r2SCAN meta-GGA gives CaAg2SnS4 [I222] an electron effective mass along the a axis of 0.25 m₀, an electron m* (∥ c) of 0.43 m₀ and a conduction-band effective mass along b of 0.49 m₀.
r2SCAN meta-GGA gives AgMgY [Pnma] an intraband plasma frequency of 3.29 eV, a Fermi-surface rms average of vF of 3.92 ×10⁵ m/s, an interconnect figure of merit ρλ of 19.3 ×10⁻¹⁶ Ω m², a lowest plasma frequency ωp of 2.41 eV, a maximum Drude plasma frequency of 3.94 eV and a product of resistivity and electron mean free path along the most favourable axis of 14.3 ×10⁻¹⁶ Ω m².
r2SCAN shifted to the HSE06 gap predicts that F2O4RbSSb [Pna21] has a zero-frequency electronic refractive index of 1.65, a high-frequency relative permittivity of 2.73, a refractive index at 589 nm of 1.67, a zero-frequency electronic birefringence Δn(0) of 0.055, a birefringence (λ = 589 nm) of 0.061 and an Abbe number of 45.
r2SCAN meta-GGA gives CoLaN3 [C2/m] a minimum N–N interatomic distance of 1.17 Å, a distance between the nearest cobalt and nitrogen atoms of 1.66 Å and a distance between the nearest lanthanum and nitrogen atoms of 2.43 Å.